Simulation summary

CCSD(T)//PBE0-D3(BJ) gives the gas-phase reaction AsH2(SMe) → AsH + MeSH (remark: not checked against measurements; the products need a change of spin) a Δ‡H at 298 K (one step) of 179.4 kJ mol⁻¹. DFT (r2SCAN) gives a defect pair of the carbon self-interstitial and hydrogen at an interstitial site (C_i–H_i) in 4H-SiC (4H polytype, charge -1, C1 symmetry, local vibrational mode: the 7th highest of 7 found about its light atoms, in a phonon gap) (remark: further local modes may be missing) a squared amplitude of the normalized mass-weighted eigenvector on a C atom close to the defect of 0.28, an E_kin(atom)/E_kin(mode) for one C at 1.46 Å from the defect C of 0.15, a fraction of the mode's kinetic energy localized on the defect's C atom of 0.12, a fraction of the mode's kinetic energy on a Si atom 1.84 Å from the defect's C atom of 0.12 and a squared amplitude of the normalized mass-weighted eigenvector on a Si atom close to the defect of 0.07. ωB97M-V/SMD//B3LYP-D4 predicts that aqueous-phase scission of the zirconium–oxygen bond in Zr(OH)2F-OZr(OH)3 (a molecular model for ZrO2) by H2O2 (whose oxygen–oxygen bond stays intact) (3 additional explicit water molecules, 1 M etchant, pathway in which the metal first binds the incoming group) (remark: this method missed its lab check; includes the metal's uptake of water; the metal may hold too few waters; forms with a further bridge, which can be much lower, were left out) has an electronic energy change on forming the reactant complex from the isolated reactants of -129.1 kJ mol⁻¹, a ΔE_elec(separated reactants → IM1, bond unbroken, new metal-bound group other than H2O) of -129.3 kJ mol⁻¹, an electronic energy of the second transition state (hydrogen transfer) with respect to the isolated reactants of -119.1 kJ mol⁻¹, an electronic energy ΔE of intermediate 2 measured from the isolated reactants, with the bond retained and a new non-aqua ligand on the metal of -167.5 kJ mol⁻¹, an electronic energy of the zirconium–oxygen bond cleavage transition state (TS3) referenced to the infinitely separated reactants of -84.7 kJ mol⁻¹ and a product complex (PC) electronic energy relative to infinitely separated reactants of -129.6 kJ mol⁻¹. r2SCAN ΔSCF on r2SCAN+rVV10 geometries predicts that a surface Ti atom (bonded to 8 Si, and to O of the adsorbate; level with the adsorbate-free surface's top heavy atom) beside intact adsorbed H2O2 on clean C54-TiSi2(001) (0.64 nm⁻² coverage) (remark: its lab check passed, but had no case like this; the thin slab distorts; the surface is metastable, as it has a lower form; its calibration, in a metal, may not carry over; at best metastable, as a reacted form is lower) has a BE(Ti 2p3/2) relative to the Fermi edge with single-line experimental calibration of 453.96 eV. hybrid DFT (HSE06) predicts that a boron-for-silicon substitution (B_Si) in β-Si3N4 in P63/m (charge 0, spin 1/2, about Cs symmetry, nucleus: Si with 4 N at 1.72 to 1.81 Å, 1.81 Å from the atom with the most spin, mean of 2 alike) has an integrated spin magnetization in the atom's Voronoi volume of 0.001 electrons, a spin-up minus spin-down s occupation in the atom's PAW sphere of -0.003 electrons, a local p-channel spin population (PAW-sphere projection) of -0.007 electrons and an integrated d spin density inside the atomic PAW sphere of 0.005 electrons. DFT (LDA) gives a (001)-oriented rock-salt MgO/BeO superlattice (7 and 1 cation planes in turn, stress-free, space group Pmc21, pseudocubic axes a ≤ b) (remark: not checked against measurements; functionals give different space groups) a lattice constant a of 4.176 Å, a unit cell parameter b of 4.180 Å, a length of lattice vector c of 4.043 Å and a cell volume divided by the number of formula units of 17.64 Å3. HSE06 ΔSCF on r2SCAN+rVV10 geometries gives a C atom (bonded to O and 2 C, and to O of the surface) of intact adsorbed acetylacetone (enol) on clean (-111)-oriented monoclinic HfO2 surface (0.76 nm⁻² coverage) (remark: not checked against measurements; at best metastable, as a reacted form is lower) a C 1s BE relative to C coordinated to O and 2 C in acetylacetone vapor (1.25, 1.43 and 1.50 Å from the adjacent heavy atoms) of 0.51 eV. r2SCAN+rVV10//rev-vdW-DF2 gives Mo(NH)Cl4* → Mo(HCl)NCl3* on the Mo/N-terminated β-Mo2N(001) surface (remark: the same calculation in rev-vdW-DF2 missed its lab check; no saddle was found on the path; the top lies below the separated reactants or products) an activation energy along the proposed path, from the adsorbed reactant of 1.30 eV. hybrid DFT (HSE06) predicts that interstitial O in amorphous In-Zn oxide (In:Zn = 5:1) (at a site where it rests at charge 0 as a peroxide ion, with O bonded to Zn at 1.98 Å, Zn at 2.05 Å, In at 2.22 Å, and O bonded to Zn at 2.01 Å, In at 2.42 Å, In at 2.44 Å) (remark: a learned potential made the glass; not checked against measurements, and a related check on crystals missed; the RPA puts such levels lower in energy; one site in one model; includes a lasting rearrangement of the glass) has a (0/2-) transition level below the conduction band of 0.40 eV. DD-RSH-CAM predicts that a palladium-for-zirconium substitution (Pd_Zr) in tetragonal ZrO2 (remark: less sure for a partly filled d or f shell; a charge may not be stable) has a (0/-) acceptor level above the valence band of 2.86 eV, a (0/-) acceptor level below the conduction band of 3.81 eV, a (-/2-) double acceptor level above the valence band of 2.94 eV and a (-/2-) double acceptor level below the conduction band of 3.73 eV. ωB97M-V//ωB97X-D3(BJ) predicts that gaseous CoH(CO) (name: carbonylhydridocobalt) (remark: spin-contaminated) has an energy change on structural relaxation of the anion after vertical electron attachment of -0.24 eV. hybrid DFT (HSE06) gives a defect pair of an aluminum-for-zinc substitution and a zinc monovacancy (Al_Zn–V_Zn) in InGaZnO4 in P2/m (Ga and Zn ordered in rows, charge 0, spin 1/2, about C1 symmetry, nucleus: Ga with 4 O at 1.87 to 1.88 Å, 2.36 Å from the atom with the most spin) (remark: this charge is never the stable one; the isotropic part lacks core polarization) an isotropic hf interaction constant a of ⁶⁹Ga of -69.3 MHz and an axial hyperfine coupling constant b of ⁶⁹Ga (with A∥ = a + 2b) of 1.22 MHz. RPBE//rev-vdW-DF2 predicts that the reaction Rh(MeCp)* + O* → Rh(cyclo[C(CH2)CHCHCHCH])* + OH* on Rh(211) has a reaction barrier referenced to the separately adsorbed reactants of 1.49 eV. LAK on r2SCAN geometries predicts that an O atom (bonded to 1 Ga and 3 Zn; 3.72 Å from the defect) at interstitial H (charge +1; as a hydroxyl; nearest metals Zn at 2.5 Å, Zn at 2.5 Å, Zn at 2.7 Å, Zn at 2.9 Å and Zn at 3.2 Å) in amorphous Ga-Zn-O with Ga:Zn = 1:2 (remark: such values missed their lab check; a learned potential made the glass; includes a lasting rearrangement of the glass) has an electric quadrupole coupling constant C_Q of the O-17 nucleus of 2.93 MHz. B2GP-PLYP-D3(BJ)//ωB97X-D3(BJ) predicts that gas-phase negative ion formation via e⁻ + ReOBr → ReO⁻ + Br (remark: not checked against measurements) has a 0 K thermochemical threshold energy of 2.75 eV. optB88-vdW//rev-vdW-DF2 gives the reaction RhCp(CO)2* → RhCp(CO)* + CO* on Si-terminated MnP-type RhSi(011) (axes b < a < c) (remark: the same calculation in rev-vdW-DF2 missed its lab check; the barrier may be too low, as DFT didn't follow the whole path) an activation energy from the adsorbed reactant of 0.43 eV and an ETS relative to the gas-phase reactant of -1.59 eV.